First-principles data

DFT-LDA run on Co8N (Fm-3m), P-on-N substitution (P(N)), 1/4 substitution finished: D(E) averaged from about 0.4 eV below to about 0.4 eV above EF = 1.173 states/eV per atom, spin polarization near EF = -47.65 %, net μ_spin per cell = 42.14 μB, maximum atom-resolved spin moment = 1.826 μB
GGA-PBEsol run on AuCrTe2 (R-3m) finished: C12 = 24.18 GPa, C13 = 48.44 GPa, C33 = 217.9 GPa, C44 = 6.48 GPa, maximum atom-resolved spin moment = 2.988 μB, Poisson's ratio (Voigt–Reuss–Hill average) = 0.367
r2SCAN meta-GGA run on zinc selenide (ZnSe) (R3m), neutral Se monovacancy (V(Se)) (site 2 of 4), supercell size: 32 atoms finished: computed widest band gap in the vicinity of the Fermi level = 1.593 eV, computed E_gap (HOMO-LUMO) = 1.593 eV; vs expt.: undoped ZnSe (phase not stated): band gap 2.82 eV (direct (Γ), extrapolated to 0 K)
r2SCAN meta-GGA run on Pd2In3 (C2/m) finished: unit-cell edge length a = 7.905 Å, b-axis length = 4.569 Å, c lattice constant = 5.549 Å, D_calc = 9.235 g/cc, average nearest-neighbor distance = 2.752 Å, mean nearest-neighbour (NN) distance of indium for a coordination number of 6 = 2.838 Å
GGA-PBEsol run on Mn2Fe5Co (I4/mmm), Al-on-Co substitution (Al(Co)), 1/4 substitution finished: energy of substitution = -0.96 eV
r2SCAN+D4 run on HgZn4S2Te3 (R3m), neutral S monovacancy (V(S)) (site 1 of 2), supercell size: 40 atoms finished: net μ_spin per cell = 0.000 μB, maximum atom-resolved spin moment = 0.000 μB
GAM run on TaCo6Al5 (Cmmm), neutral Al vacancy (site 3 of 3), 36-atom cell finished: D(E) averaged from about 0.4 eV below to about 0.4 eV above EF = 0.583 states/eV per atom, spin polarization near EF = 15.25 %, net μ_spin per cell = 3.5 μB, maximum atom-resolved spin moment = 0.537 μB
HSE06 hybrid DFT run on Au3Cu13 (Amm2), Ga-on-Au substitution (Ga(Au)) (next to 2 Au and 10 Cu), 1/6 substitution finished: D(E) averaged from about 0.4 eV below to about 0.4 eV above EF = 0.219 states/eV per atom
r2SCAN+SOC run on Mg2AuZn3 (R-3m), Cd-on-Mg substitution (Cd(Mg)), 1/8 substitution finished: D(E) averaged from about 0.4 eV below to about 0.4 eV above EF = 0.231 states/eV per atom
r2SCAN+D3(BJ) run on Rb4AuICl2 (P2/m), S-on-Cl substitution (S(Cl)) (site 2 of 2), 1/8 substitution (remark: doubtful: it includes the strain energy of another functional's geometry) finished: energy of substitution = 3.30 eV
r2SCAN meta-GGA run on TiGa2F8 (C2/m), Pb-on-Ga substitution (Pb(Ga)), 1/6 substitution finished: energy of substitution = 1.35 eV
PBEsol+D3 run on La2GeI2 (P-3m1), two-dimensional crystal, number of layers: 2 finished: electron affinity = 4.56 eV